Crystal & Symmetry & Case & Theory & Remark & Result \\
\hline
gaseous Nb(OH)2⁺ & - & triplet, cation of: dihydroxoniobium & PBE0-D3(BJ)//ωB97X-D3(BJ) & the singlet is spin-contaminated, so the true gap is probably about twice this & singlet–triplet electronic energy gap (E$_{S}$ − E$_{T}$) 0.28 eV \\
P42/nmc-phase ZrO$_{2}$ (tetragonal) & - & polar-phase (001) in-plane lattice, ε$_{∥}$ = -1%, this phase in its lowest-energy epitaxial orientation & HSE06 on r2SCAN+rVV10 geometries & the same calculation in r2SCAN+rVV10 missed its lab check & total energy difference with respect to the Pca2_1 ferroelectric film 30.8 meV per formula unit \\
reaction Ru(Me-amd)2(CO)* → Ru(Me-amd)(CO)* + Me-amd* on Ru(0001) & - & Me-amd: N,N'-dimethylacetamidinate & RPBE//rev-vdW-DF2 & this method puts whole depositions too far uphill & ΔE of reaction with adsorbates at infinite separation -1.02 eV \\
gas-phase reaction Si(CH3)3(NHSi(CH3)3) + SiH(NH2)3 → SiH(CH3)3 + Si(CH3)3(NHSi(NH2)3) & - & second reactant: a molecular model of a hydride on nitride; surface modeled: silicon nitride & PW6B95-D3(BJ)//ωB97X-D3(BJ) & not checked against measurements & ΔH of reaction at 298 K -15.2 kJ mol⁻¹ \\
benzene adsorbed on α-cristobalite SiO2(101) with 2.4 OSiMe3 and 2.4 OH per nm² & - & coverage 0.61 per nm², intact & RPBE-D3//r2SCAN+rVV10 & not checked against measurements; one of several forms of this termination & adsorption energy (negative if bound) -0.50 eV \\
gas-phase negative ion formation via e⁻ + IrF$_{3}$ → IrF$_{2}$⁻ + F & - & - & r2SCAN-D4//ωB97X-D3(BJ) & not checked against measurements & thermochemical threshold at 0 K 0.83 eV \\
subsurface H_i in RuAl(100) (Al termination) & - & areal hydrogen concentration 1.4 nm⁻², lowest-energy configuration with the atom 2.15–4.3 Å below the surface & rev-vdW-DF2 & this method missed its lab check on pure metals & E$_{abs}$ = E(host + H) − E(host) − ½ E(H$_{2}$, gas) 0.42 eV; relative energy vs. surface H 0.67 eV \\
Cl–H bond scission in adsorbed HCl on Rh(111) with a Cl precoverage of 7.0 × 10^14 cm⁻² & - & supercell area of 1.01 nm² & rev-vdW-DF2 & - & d$_{TS}$(Cl-H), breaking bond 1.47 Å; imaginary frequency of the transition state (magnitude, rigid slab) 225 cm⁻¹; transition-state net Bader charge of the adsorbate -0.06 e; E$_{ZPE}$(TS) − E$_{ZPE}$(IS) -0.10 eV \\
low-density a-InGaZnO$_{4}$ (ρ = 5.53 g/cm³) & - & O atom (bonded to 4 In; 3.56 Å from the defect) at interstitial H (charge -1; as a hydroxyl; nearest metals Zn at 2.4 Å, Ga at 2.4 Å, Ga at 2.5 Å, Ga at 2.6 Å and In at 2.7 Å) & r²SCAN & not checked against measurements; a learned potential made the glass; metals trap two of the electrons, and in HSE06 such forms are almost never as stable as charge +1; includes a lasting rearrangement of the glass; without the cell's charged background, about 0.2 eV higher per unit of positive charge; with the core hole its sign may differ & O 1s XPS binding energy shift (initial-state approximation) referenced to the mean of all O sites in the defect-free film 0.19 eV; change in the atom's initial-state O 1s binding energy on introducing the defect -0.03 eV \\
Ga$_{2}$O$_{3}$ glass & - & reaction Ga-O + H2O → Ga-OH + H-O of one molecule with one Ga-O bond, at the transition state for one representative 1.84 Å Ga–O bond, attacked Ga coordinated by 4 O, leaving O by 3 Ga at 114° and 114° to that bond & r2SCAN+rVV10 & a learned potential made the glass; other bonds change too; the attacked bond doesn't fully break & imaginary frequency (rest of the glass fixed) 811 cm⁻¹; leaving-group distance d(Ga–O_lg) at the attacked Ga 1.88 Å; interatomic distance from the attacked Ga center to the O of the reacting molecule 2.01 Å; distance between the attacking molecule's oxygen and the transferring hydrogen 1.14 Å; separation between the departing oxygen and the hydrogen being transferred 1.35 Å \\
Si$_{2}$N$_{2}$O glass & - & reaction Si-O + H2 → Si-H + H-O of one molecule with one Si-O bond, one bond chosen for a low TS, 1.64 Å long, coordination 1 O + 3 N at the attacked Si and 2 Si at the leaving O, angle at that O 115° & transition-state theory on r2SCAN+rVV10 & not checked against measurements; a learned potential made the glass; the attacked bond doesn't fully break; no tunnelling or back reaction & log10 of the frequency factor in s⁻¹ at 25 °C, zero-point term included 12.3; log10 of the reaction rate constant k in s⁻¹ at 400 °C, starting from the molecular precursor state beside the bond -0.3; log10 of the number of reactions per bond per second at 400 °C when equilibrated with the gas at 1 bar -6.5; log10 of the frequency factor in s⁻¹ at 400 °C, zero-point term included 12.2; log10 of the reaction rate constant k in s⁻¹ at 900 °C, starting from the molecular precursor state beside the bond 4.8; log10 of the number of reactions per bond per second at 900 °C when equilibrated with the gas at 1 bar -1.0 \\
bixbyite yttrium oxide & - & H interstitial, charge +1, atom: O with 1 H at 0.99 Å, 4 Y at 2.36 to 2.68 Å and 1 O at 2.74 Å, 1.0 Å from the defect & PBEsol ΔSCF on r2SCAN geometries & such values missed their lab check; r2SCAN's shift here is within 25% of that measured for like bonds & O 1s binding energy shift with respect to the pristine bulk 2.56 eV \\
rock salt ZnO with uncompensated vacancies on 2.08% of the O sites & - & stress-free, Zn48O47 cell & r2SCAN+rVV10 & - & Zn effective coordination number 5.9; mean bond length of zinc atoms 2.127 Å; O effective coordination number 6.0; mean bond length of oxygen atoms 2.127 Å \\
gaseous Sr(OH) & - & name: hydroxostrontium & ωB97X-D3(BJ) & - & charge on the Sr atom from Hirshfeld population analysis (HPA) 0.45 e; net Hirshfeld charge of the hydroxide ligand -0.45 e; Hirshfeld spin population on the Sr atom 0.99; Hirshfeld ρ$_{s}$(OH ligand) 0.01 \\
ZrSi & Cmcm & 0.2 at.% excess Si & r2SCAN + transition-state theory with r2SCAN vibrations & this method missed its lab check on diffusion in compounds; a lower path may exist & Arrhenius activation energy of the a-axis net-transport diffusion coefficient (not the tracer one) of Si at 300 °C 3.15 eV; base-10 logarithm of the net-transport diffusion coefficient of silicon along [100], as distinct from its tracer value, in cm²/s at 100 °C -48.5; base-10 logarithm of the net-transport diffusion coefficient of silicon along [100], as distinct from its tracer value, in cm²/s at 300 °C -33.7; base-10 logarithm of the net-transport diffusion coefficient of silicon along [100], as distinct from its tracer value, in cm²/s at 400 °C -29.5; pre-exponential term D$_{0}$ of Si diffusion along [100] (net transport, not tracer) 1e-06 cm²/s; a-axis diffusion activation volume of Si for net transport, not tracer diffusion 1.04 atomic volumes \\
(001)Si/SiO$_{2}$ structure (model no. 2) & - & O atom (bonded to 2 Si at 1.61 to 1.65 Å with an angle of 138°; 2.4 Å from the defect's centre; 0.3 Å into the amorphous SiO2 from the interface) at an O vacancy with added H (charge 0; spin moment 1 μB; 1.1 Å into the Si from the interface) in a stack & HSE & one small model of the interface; the passivant doesn't stay bonded at the defect & ground-state O partial charge from intrinsic atomic orbitals -0.90 e \\